Computed values

RbBSe3 (P21/c), (010) surface, 6.1 Å film by revPBE+D3(BJ) -> calculated lowest direct bandgap 1.992 eV
monoclinic BiSb3Se3Te3 (#8), neutral Se monovacancy (site 3 of 3), relative to the pure elements, supercell of 30 atoms by PET-OMat-S+D3(BJ) (machine-learned potential) -> ΔE_f 2.00 eV
W4GaS8 (F-43m), (001) surface, 9.8 Å film by DFT-PBE -> surface energy σ 0.40 J m⁻²
cubic Al16Ir7Ti6 (#225), neutral Ti antisite on the Al site (13-fold site), 29-atom supercell by DFT-r2SCAN -> average nearest-neighbor outward relaxation at the defect site 0.013 angstrom, largest host-atom relaxation distance 0.047 angstrom
(1 0 0) orthorhombic SnPd2Ge surface (#31), 7.1 Å thick by DFT-PBEsol (remark: doubtful: it includes the strain energy of another functional's geometry) -> surface energy σ 1.27 J m⁻²
(0 1 0) orthorhombic Nb6AsP5 surface (#44), 5.0 Å thick by PET-OMAD-S (machine-learned potential) -> surface energy σ 2.96 J m⁻²
monoclinic arsenic(III) selenide (#12), atomically thin sheet, number of layers: 2 by HSE06@PBE -> ionization energy 5.42 eV
WMoSe4 (P-6m2), neutral H interstitial, 24-atom cell, from the pure elements by DFT-PBEsol (remark: doubtful: it includes the strain energy of another functional's geometry) -> ΔE_f 1.01 eV
(0 1 0) orthorhombic AlIn2PAs2 surface (#44), 18.7 Å thick by HSE06@PBE -> calculated lowest direct bandgap 1.526 eV
AlPd5I2, I-site Te in a sheet, 1 of 8 replaced by DFT-PBEsol (remark: doubtful) -> workfunction 4.34 eV
trigonal Mg2Cd4S5Te (#156), neutral Cd antisite on the Te site, 48-atom supercell by DFT-PBE (remark: doubtful) -> net spin magnetic moment per cell 0.222 μB, max. atomic spin moment m_s 0.014 μB
tetragonal MoW7 (#115), W-site Zr (site 2 of 3), dopant: Zr, 14.3% by revPBE -> density of states within about 0.4 eV of the Fermi energy 0.647 states/eV per atom